HSE06 gives the (V_{Si}–F_{C}) defect complex in 4H-SiC (P6_3mc, #186) (4H polytype, charge 0, spin 1/2, on the hexagonal site of C and the quasi-cubic site of Si, about C1 symmetry, nucleus: Si with 4 C at 1.83 to 1.90 Å, 1.83 Å from the atom with the most spin, the highest in isotropic coupling's size of 3 such) (remark: the isotropic part lacks core polarization) a principal ²⁹Si hyperfine value (smallest in size) of 30.9 MHz, a principal ²⁹Si hyperfine value (middle in size) of 32.4 MHz and a principal ²⁹Si hyperfine value (largest in size) of 34.5 MHz.

HSE06 predicts that the point defect Pt_{Si} in Si-I (charge +1, spin 1/2, about C3v symmetry, nucleus: Si with 3 Si at 2.35 to 2.38 Å and 1 Pt at 2.36 Å, 3.93 Å from the atom with the most spin, mean of 3 alike) (remark: rough, as it's sensitive to the k-mesh; the isotropic part lacks core polarization) has a principal ²⁹Si hyperfine value (smallest in size) of -0.11 MHz, a principal ²⁹Si hyperfine value (middle in size) of 1.28 MHz and a principal ²⁹Si hyperfine value (largest in size) of -12.4 MHz.

HSE06 predicts that the (H_{i}–Ti_{Si}) defect complex in β-Si3N4 (charge 0, spin 1/2, about Cs symmetry, nucleus: Si with 4 N at 1.69 to 1.76 Å, 2.96 Å from the atom with the most spin, mean of 2 alike) (remark: the isotropic part lacks core polarization) has a principal ²⁹Si hyperfine value (smallest in size) of -4.06 MHz, a principal ²⁹Si hyperfine value (middle in size) of -4.85 MHz and a principal ²⁹Si hyperfine value (largest in size) of -5.56 MHz.

HSE06 gives the point defect Fe_{i} in low quartz (SiO2) (charge +2, spin 2, about C1 symmetry, nucleus: Si with 4 O at 1.58 to 1.67 Å, 2.85 Å from the atom with the most spin, mean of 2 alike) (remark: the isotropic part lacks core polarization) a principal ²⁹Si hyperfine value (smallest in size) of -0.01 MHz, a principal ²⁹Si hyperfine value (middle in size) of 0.20 MHz and a principal ²⁹Si hyperfine value (largest in size) of -1.89 MHz.